{"formula": "Al4SiGe3P4", "sg": "Cm", "case": "-1% biaxial strain in the (001) plane", "xc": "DD-r2SCANH", "computed minimum direct band gap [eV]": 1.581}
{"formula": "tetragonal Ac₄Br₄SSe₃", "sg": "I4̄2m, #121", "xc": "PET-OMat-S (machine-learned potential)", "polycrystalline shear wave velocity [km s⁻¹]": 1.304, "Debye temperature ΘD from the average sound velocity [K]": 135.2}
{"formula": "trigonal CNTa₂", "sg": "P3m1, #156", "xc": "PBEsol", "remark": "without LO-TO splitting", "ω_max(Γ) [cm-1]": 689}
{"formula": "cubic Ba₂HfO₆Sc", "sg": "Fm3̄m, #225", "xc": "HSE06", "remark": "doubtful: it includes the strain energy of another functional's geometry", "heat of formation [eV per atom]": -3.18}
{"formula": "tetragonal HfSn₂Te₈Zr", "sg": "I4̄m2, #119", "xc": "r²SCAN", "heat of formation [eV per atom]": -0.38}
{"formula": "orthorhombic GeO₄Si", "sg": "Cmmm, #65", "case": "+2% (001) biaxial strain", "xc": "GAM", "mean atomic volume [A^3/atom]": 9.1}
{"formula": "cubic Al₃As₄In", "sg": "P4̄3m, #215", "xc": "HSE06", "computed minimum direct band gap [eV]": 2.211}
{"formula": "tetragonal C₄Ti₄W", "sg": "I4/m, #87", "xc": "PET-OMat-S (machine-learned potential)", "lowest zone-centre optic mode frequency (negative when imaginary) [cm-1]": 140.6}
{"formula": "rhombohedral AsGaSZn", "sg": "R3m, #160", "xc": "BEEF-vdW", "heat of formation [eV per atom]": -0.58}
{"formula": "tetragonal GaRu₂V", "sg": "P4/mmm, #123", "xc": "HSE06", "mean atomic volume [A^3/atom]": 13.2}
{"formula": "tetragonal Ba₃Li₂Zn", "sg": "P4/mmm, #123", "xc": "r²SCAN", "computed energy band gap [eV]": 0.00}
{"formula": "monoclinic S₃Zr", "sg": "P2₁/m, #11", "xc": "HSE06+D3(BJ)", "computed minimum direct band gap [eV]": 2.025, "experimental value": "smallest direct gap 2.57 eV (ZrSe3 type, single crystal, E perpendicular to b, optical absorption)"}
{"formula": "KScO2", "sg": "P4/nmm", "xc": "PET-OMAD-S (machine-learned potential)", "mean atomic volume [A^3/atom]": 16.3}
{"formula": "orthorhombic CaCd₃O₄", "sg": "Pmmm, #47", "xc": "r²SCAN", "heat of formation [eV per atom]": -1.76}
{"formula": "half-Heusler PtSbY", "xc": "LDA", "effective mass of electrons [m₀]": 0.06}
{"formula": "rhombohedral F₆NiSr", "sg": "R3̄m, #166", "case": "under an applied pressure of 16 GPa", "xc": "HSE06", "remark": "without LO-TO splitting", "ω_max(Γ) [cm-1]": 714}
{"formula": "LaHf2Zn3In6", "sg": "C2/m", "xc": "r²SCAN", "Hf–neighbour distance averaged over the 12 closest atoms [Å]": 3.090, "La–neighbour distance averaged over the 12 closest atoms [Å]": 3.175}
{"formula": "PbGe3", "sg": "I-42d", "xc": "r2SCAN+rVV10+SOC", "mean atomic volume [A^3/atom]": 26.5}
{"formula": "hexagonal Ag₆Al₃GaSr₂", "sg": "P6̄m2, #187", "xc": "r²SCAN", "computed energy band gap [eV]": 0.00}
{"formula": "monoclinic CdSe₄TeZn₄", "sg": "Cm, #8", "xc": "PBEsol", "effective mass of electrons [m₀]": 0.08}
{"formula": "Ge2Si2C", "sg": "R3m", "case": "+2.4% biaxial strain in the (0001) plane", "xc": "PBEsol", "mean atomic volume [A^3/atom]": 17.3}
{"formula": "rhombohedral GaInLa₂O₆", "sg": "R3̄, #148", "xc": "TASK", "remark": "doubtful", "reciprocal of the direction-averaged inverse hole effective mass [m₀]": 1.457}
{"formula": "triclinic As₂NbP₂Ta", "sg": "P1̄, #2", "xc": "PET-MAD-S 1.6 (machine-learned potential)", "polycrystalline shear modulus in the Voigt-Reuss-Hill approximation [GPa]": 82.65, "Hill-averaged Young's modulus [GPa]": 204.0, "highest zone-center phonon frequency of the computed cell [cm-1]": 339.9, "mixing energy relative to NbAsP and TaAsP in the C2/m structure [meV atom⁻¹]": 1.195, "ν_VRH": 0.234, "polycrystalline longitudinal sound velocity [km s⁻¹]": 5.511}
{"formula": "triclinic Br₂ClLu", "sg": "P1, #1", "xc": "HSE06", "computed energy band gap [eV]": 5.38}